Simulation summary

a-HfO2 functionalized with OH at 6.7 groups/nm², surface Hf atom (bonded to 6 O, and to O of the adsorbate; 3.3 Å below the adsorbate-free surface's top heavy atom; one of 2 alike) beside intact adsorbed Ti(OMe)4, coverage 0.84 × 10¹⁴ cm⁻² | HSE06 ΔSCF on r²SCAN+rVV10 geometries (remark: its lab check passed, but had no case like this; one small patch, and a learned potential made the glass; a bond of the surface opens; less sure for a transition metal in a compound) | Hf 4f7/2 CLS relative to the substrate component: -0.01 eV